## A-type lanthana, Y-vacancy pair (Y_La–V_O), charge -1, spin 1/2, on the O site with 6 La at a mean 2.73 Å, about C1 symmetry, nucleus: La with 7 O at 2.31 to 2.77 Å, 3.96 Å from the atom with the most spin
HSE06 results
remark: this charge is never the stable one; the defect's images may have set the spin's place; the isotropic part lacks core polarization
¹³⁹La Fermi contact hyperfine coupling: 14.4 MHz
anisotropic ¹³⁹La hyperfine coupling constant b (A∥ = a + 2b): 0.31 MHz

## RuCl(CO) on Al/Ru-terminated RuAl(110)
RPBE//rev-vdW-DF2 results
remark: the same calculation in rev-vdW-DF2 missed its lab check
formation energy w.r.t. Ru(s) + CH₄(g) + H₂O(g) + HCl(g) + H₂(g): 1.37 eV